| Compound | Space group | System | Functional | Remark | E_form [eV atom⁻¹] | lab value |
|---|---|---|---|---|---|---|
| rhombohedral Ti₂PtNiGe₂ | R3m | - | LDA | doubtful: it includes the strain energy of another functional's geometry | -0.8 | - |
| tetragonal Bi₃SbO₄Br₄ | I4mm | - | PBE+D3(BJ) | - | -1.3 | - |
| monoclinic Li₂TaNbO₆ | C2 | - | LDA | - | -2.9 | - |
| monoclinic Ga₂GeSiO₇ | Cm | - | rSCAN | doubtful: it includes the strain energy of another functional's geometry | -2.3 | - |
| Bi3SbS4Br4 | Pm | - | PBE+D4 | doubtful: it includes the strain energy of another functional's geometry | -0.7 | - |
| triclinic In₂GaSe₃ | P1 | - | PBE+D3(BJ) | - | -0.5 | - |
| rhombohedral Al₂O₃ | R-3 | - | PBEsol | - | -3.0 | Al2O3 (phase not stated): formation enthalpy = -1669.8 kJ/mol, or -3.4613 eV/atom (298 K) |
| orthorhombic PtPdGeSi | Pmn2₁ | - | PBEsol | - | -0.6 | - |
| trigonal BaSr₂Ti₃O₉ | P-3m1 | - | TPSS | doubtful: it includes the strain energy of another functional's geometry | -3.2 | - |
| trigonal Hg₃S₂Te | P3m1 | - | PBE | - | -0.1 | - |
| rhombohedral SnSb₂Te₄ | R-3m | ultrathin sheet, 1 layer | PBE | doubtful: it includes the strain energy of another functional's geometry | -0.2 | - |
| trigonal In₉Al₂GaTe₃Se₉ | P31m | - | PET-OMAD-S+D3(BJ) (machine-learned potential) | - | -0.4 | - |
| Cd3SeTe2 | Imm2 | - | r2SCAN | - | -0.6 | - |
| TaMoSe4 | Cm | sheet, 1 layer | rVV10 | - | -0.6 | - |
| monoclinic MgZnCd₄Te₆ | Cm | - | PBEsol | - | -0.5 | - |
| cubic KLaHfTiO₆ | F-43m | - | WC | - | -3.4 | - |
| monoclinic Ge₂STe | Cm | - | PBEsol | - | -0.2 | - |
| monoclinic W₂MoS₃Se₃ | Cm | ultrathin sheet, 1 layer | PET-OMat-S+D3(BJ) (machine-learned potential) | - | -0.7 | - |
| WVS3Te | Pmn21 | - | optB88-vdW | doubtful: it includes the strain energy of another functional's geometry | -0.8 | - |
| orthorhombic Pt₂GeSi | Pmc2₁ | - | r2SCAN | doubtful: it includes the strain energy of another functional's geometry | -0.6 | - |
| monoclinic Cd₂Zn₂S₃Se | Pm | - | r2SCAN | - | -0.8 | - |
| orthorhombic ZrTiFe₂H₂ | Amm2 | - | r2SCAN | doubtful: it includes the strain energy of another functional's geometry | -0.1 | - |
| orthorhombic Zr₄CN₃ | Cmmm | - | PBE | doubtful | -1.6 | - |
| monoclinic YLuGe₂O₇ | C2 | - | SevenNet-l3i5 (machine-learned potential) | - | -2.6 | - |